an O vacancy with added 2 H near the interface of monoclinic HfO2(001) on amorphous SiO2, 0.5 Å into the monoclinic HfO2 from interface 2
functional: HSE06 hybrid DFT
remark: one site in one model; a nearby site is lower; a lower state of another sort isn't counted; includes a wider rearrangement of the stack; this method missed its lab check
transition level above valence band of monoclinic HfO2 (+2/0): 2.96 eV